Within RPBE, Nb diffusion along the Σ7 (21-30)[0001] symmetric tilt grain boundary in hcp Ru (remark: the same calculation in r2SCAN missed its lab check) is found to have a relative energy of substitutional Nb, referenced to the most stable Nb state there of 0.00 eV, a relative energy of the substitutional Nb–vacancy pair on Ru sites, referenced to the most stable Nb state there of 1.21 eV and an energy of the Nb interstitial/interstitialcy relative to the lowest-energy Nb configuration there of 1.06 eV.